At the HSE06 on r²SCAN geometries level, a Zn atom (bonded to 4 O; 3.06 Å from the defect) at interstitial H (charge -1; as a hydroxyl; nearest metals Zn at 2.4 Å, Ga at 2.5 Å, Ga at 2.6 Å, Zn at 2.6 Å and Ga at 2.9 Å) in a-Ga-Zn-O (cation ratio Ga:Zn = 1:1) (remark: such values missed their lab check; a learned potential made the glass; metals trap two of the electrons) shows an electric quadrupole interaction constant C_Q(⁶⁷Zn) of 16.9 MHz. According to r2SCAN, a Zn atom (bonded to 4 O; 3.58 Å from the defect) at an O vacancy (charge +2; the missing O was bonded to 2 In and 2 Zn; nearest metals Zn at 2.1 Å, In at 2.2 Å, In at 2.6 Å, Zn at 2.8 Å and Zn at 3.1 Å) in amorphous indium gallium zinc oxide with an atomic ratio of In:Ga:Zn = 5:1:6 (remark: such values missed their lab check; a learned potential made the glass) has an electric quadrupole interaction constant C_Q(⁶⁷Zn) of 16.5 MHz and a quadrupolar asymmetry parameter η$_{Q}$ of 0.84. According to LAK on r²SCAN geometries, a Zn atom (bonded to 4 O; 3.76 Å from the defect) at an O vacancy holding one H (charge -1; as H on metal; the missing O was bonded to 1 In, 1 Ga and 1 Zn; nearest metals Ga at 1.5 Å, In at 1.8 Å, Zn at 2.3 Å, In at 3.4 Å and Ga at 3.6 Å) in amorphous indium gallium zinc oxide with an atomic ratio of In:Ga:Zn = 1:4:1 (remark: such values missed their lab check; a learned potential made the glass; metals trap two of the electrons, and in HSE06 such forms are almost never as stable as charge +1; the sign means little, as η is near 1) has an electric quadrupole interaction constant C_Q(⁶⁷Zn) of 21.8 MHz. According to LAK on r²SCAN geometries, a Zn atom (bonded to 4 O; 3.53 Å from the defect) at interstitial H (charge -1; as H on metal; nearest metals In at 1.9 Å, In at 2.0 Å, In at 2.6 Å, In at 3.2 Å and In at 3.5 Å) in a-In-Zn-O (cation ratio In:Zn = 1:1) (remark: such values missed their lab check; a learned potential made the glass; usually not the lowest form at this charge) has an electric quadrupole interaction constant C_Q(⁶⁷Zn) of 18.6 MHz. According to r²SCAN with semicore states, a Zn atom (bonded to 4 O at 1.89 to 2.11 Å) (the 2nd highest in coupling of 3 such) in a-Ga-Zn-O (cation ratio Ga:Zn = 1:5) (melt-quench model no. 3, without defects) (remark: such values missed their lab check; a learned potential made the glass) has an electric quadrupole interaction constant C_Q(⁶⁷Zn) of -21.3 MHz. According to LAK on r²SCAN geometries, a Zn atom (bonded to 4 O at 1.88 to 2.03 Å) in amorphous indium gallium zinc oxide with an atomic ratio of In:Ga:Zn = 2:1:3 (melt-quench model no. 4, without defects) (remark: such values missed their lab check; a learned potential made the glass) has an electric quadrupole interaction constant C_Q(⁶⁷Zn) of -23.4 MHz. At the r2SCAN level, a Zn atom (bonded to 4 O; 3.86 Å from the defect) at interstitial H (charge +1; as a hydroxyl; nearest metals Zn at 2.4 Å, Ga at 2.4 Å, Zn at 2.5 Å, Zn at 2.7 Å and Ga at 2.9 Å) in a-Ga-Zn-O (cation ratio Ga:Zn = 1:2) (remark: such values missed their lab check; a learned potential made the glass; the sign means little, as η is near 1) shows an electric quadrupole interaction constant C_Q(⁶⁷Zn) of 17.9 MHz and a quadrupolar asymmetry parameter η$_{Q}$ of 0.91. At the r2SCAN level, a Zn atom (bonded to 3 O; 3.75 Å from the defect) at an O vacancy (charge +2; the missing O was bonded to 4 Zn; nearest metals Zn at 2.1 Å, Zn at 2.4 Å, Zn at 2.5 Å, Zn at 3.1 Å and Zn at 3.2 Å) in a-In-Zn-O (cation ratio In:Zn = 1:5) (remark: such values missed their lab check; a learned potential made the glass; includes a lasting rearrangement of the glass) shows an electric quadrupole interaction constant C_Q(⁶⁷Zn) of 51.8 MHz and a quadrupolar asymmetry parameter η$_{Q}$ of 0.04. According to LAK on r²SCAN geometries, a Zn atom (bonded to 5 O; to 4 O without the defect; 2.62 Å from the defect) at interstitial H (charge -1; as a hydroxyl; nearest metals Zn at 2.2 Å, Zn at 2.5 Å, Zn at 2.6 Å, In at 2.8 Å and In at 2.9 Å) in amorphous In-Zn oxide (In:Zn = 1:2) (remark: such values missed their lab check; a learned potential made the glass; it may ionize in a larger cell; metals trap two of the electrons, and in HSE06 such forms are almost never as stable as charge +1) has an electric quadrupole interaction constant C_Q(⁶⁷Zn) of 16.3 MHz. According to r²SCAN with semicore states, a Zn atom (bonded to 6 O at 2.08 to 2.41 Å) in a-In-Zn-O (cation ratio In:Zn = 1:3) (melt-quench model no. 5, without defects) (remark: such values missed their lab check; a learned potential made the glass) has an electric quadrupole interaction constant C_Q(⁶⁷Zn) of 13.2 MHz. At the r2SCAN level, a Zn atom (bonded to 4 O; 3.23 Å from the defect) at an O vacancy (charge +2; the missing O was bonded to 2 In and 2 Zn; nearest metals Zn at 2.3 Å, In at 2.3 Å, In at 2.3 Å, Zn at 2.8 Å and Zn at 3.2 Å) in amorphous indium gallium zinc oxide with an atomic ratio of In:Ga:Zn = 1:1:2 (remark: such values missed their lab check; a learned potential made the glass; the sign means little, as η is near 1) shows an electric quadrupole interaction constant C_Q(⁶⁷Zn) of 22.9 MHz and a quadrupolar asymmetry parameter η$_{Q}$ of 0.99. At the r2SCAN level, a Zn atom (bonded to 3 O and 1 H; to 4 O without the defect; 1.84 Å from the defect) at an O vacancy holding two H (charge 0; as two H on metals; the missing O was bonded to 1 In, 1 Ga and 2 Zn; nearest metals Ga at 1.6 Å, Zn at 1.9 Å, In at 2.5 Å, Zn at 2.7 Å and Zn at 3.4 Å) in amorphous indium gallium zinc oxide with an atomic ratio of In:Ga:Zn = 4:2:3 (remark: such values missed their lab check; a learned potential made the glass) shows an electric quadrupole interaction constant C_Q(⁶⁷Zn) of -23.5 MHz and a quadrupolar asymmetry parameter η$_{Q}$ of 0.46. At the LAK on r²SCAN geometries level, a Zn atom (bonded to 4 O; 3.82 Å from the defect) at an O vacancy (charge 0; the missing O was bonded to 1 Ga and 2 Zn; nearest metals Zn at 1.3 Å, Ga at 1.6 Å, Ga at 2.8 Å, Zn at 2.9 Å and Zn at 3.4 Å) in amorphous indium gallium zinc oxide with an atomic ratio of In:Ga:Zn = 1:3:6 (remark: such values missed their lab check; a learned potential made the glass) shows an electric quadrupole interaction constant C_Q(⁶⁷Zn) of -19.6 MHz. At the r2SCAN level, a Zn atom (bonded to 5 O; 3.19 Å from the defect) at interstitial H (charge -1; as a hydroxyl; nearest metals Zn at 2.5 Å, In at 2.8 Å, In at 3.0 Å, In at 3.1 Å and Zn at 3.2 Å) in amorphous indium gallium zinc oxide with an atomic ratio of In:Ga:Zn = 2:1:2 (remark: such values missed their lab check; a learned potential made the glass; metals trap two of the electrons, and in HSE06 such forms are almost never as stable as charge +1) shows an electric quadrupole interaction constant C_Q(⁶⁷Zn) of 21.9 MHz and a quadrupolar asymmetry parameter η$_{Q}$ of 0.09. At the HSE06 on r²SCAN geometries level, a Zn atom (bonded to 4 O; 3.85 Å from the defect) at an O vacancy with one H 3.0 Å away (charge -1; as H on metal; the missing O was bonded to 2 Ga and 2 Zn; the metals nearest to the vacant site are Ga at 1.1 Å, Ga at 1.7 Å, Zn at 2.5 Å, Ga at 3.2 Å and Zn at 3.4 Å) in a-Ga-Zn-O (cation ratio Ga:Zn = 2:1) (remark: such values missed their lab check; a learned potential made the glass; metals trap two of the electrons; includes a lasting rearrangement of the glass) shows an electric quadrupole interaction constant C_Q(⁶⁷Zn) of 38.1 MHz. According to r²SCAN with semicore states, a Zn atom (bonded to 6 O at 2.05 to 2.42 Å) in a-Ga-Zn-O (cation ratio Ga:Zn = 5:1) (melt-quench model no. 6, without defects) (remark: such values missed their lab check; a learned potential made the glass) has an electric quadrupole interaction constant C_Q(⁶⁷Zn) of 11.0 MHz. According to r2SCAN, a Zn atom (with a share of the trapped electrons; neighbours O at 1.92, 2.08 and 2.21 Å; nearest metal Ga at 2.47 Å; 2.64 Å from the defect) at interstitial H (charge -1; as a hydroxyl; nearest metals Ga at 2.3 Å, Zn at 2.6 Å, In at 2.7 Å, Ga at 2.8 Å and In at 2.8 Å) in amorphous indium gallium zinc oxide with an atomic ratio of In:Ga:Zn = 3:1:2 (remark: such values missed their lab check; a learned potential made the glass; it may ionize in a larger cell; metals trap two of the electrons, and in HSE06 such forms are almost never as stable as charge +1) has an electric quadrupole interaction constant C_Q(⁶⁷Zn) of 27.9 MHz and a quadrupolar asymmetry parameter η$_{Q}$ of 0.76. At the LAK on r²SCAN geometries level, a Zn atom (bonded to 5 O at 1.99 to 2.25 Å) in amorphous indium gallium zinc oxide with an atomic ratio of In:Ga:Zn = 1:1:4 (melt-quench model no. 6, without defects) (remark: such values missed their lab check; a learned potential made the glass) shows an electric quadrupole interaction constant C_Q(⁶⁷Zn) of -11.7 MHz. According to HSE06 on r²SCAN geometries, a Zn atom (bonded to 4 O and 1 H; to 4 O without the defect; 1.80 Å from the defect) at an O vacancy holding one H (charge +1; as H on metal; the missing O was bonded to 2 In and 1 Zn; nearest metals Zn at 1.8 Å, In at 2.1 Å, In at 2.6 Å, In at 3.7 Å and Zn at 3.8 Å) in a-In-Zn-O (cation ratio In:Zn = 2:1) (remark: such values missed their lab check; a learned potential made the glass; includes a lasting rearrangement of the glass) has an electric quadrupole interaction constant C_Q(⁶⁷Zn) of 19.8 MHz. According to HSE06 on r²SCAN geometries, a Zn atom (neighbours O at 1.94, 1.94 and 2.03 Å; H at 1.62 Å; nearest metal Ga at 2.84 Å; 1.62 Å from the defect) at an O vacancy holding one H (charge -1; as H on metal; the missing O was bonded to 3 In; nearest metals In at 1.7 Å, In at 1.7 Å, In at 2.2 Å, Zn at 3.1 Å and Zn at 3.3 Å) in low-density amorphous InGaZnO$_{4}$ (4.75 g/cm³) (remark: such values missed their lab check; a learned potential made the glass; it may ionize in a larger cell; metals trap two of the electrons, and in HSE06 such forms are almost never as stable as charge +1) has an electric quadrupole interaction constant C_Q(⁶⁷Zn) of 18.7 MHz and a quadrupolar asymmetry parameter η$_{Q}$ of 0.36. At the r2SCAN level, a Zn atom (bonded to 4 O; 3.01 Å from the defect) at interstitial H (charge -1; as H on metal; nearest metals In at 1.8 Å, In at 1.9 Å, Zn at 2.7 Å, Zn at 3.0 Å and In at 3.2 Å) in amorphous In-Ga-Zn oxide (In:Ga:Zn = 2:1:1) (remark: such values missed their lab check; a learned potential made the glass; usually not the lowest form at this charge) shows an electric quadrupole interaction constant C_Q(⁶⁷Zn) of 22.8 MHz and a quadrupolar asymmetry parameter η$_{Q}$ of 0.53.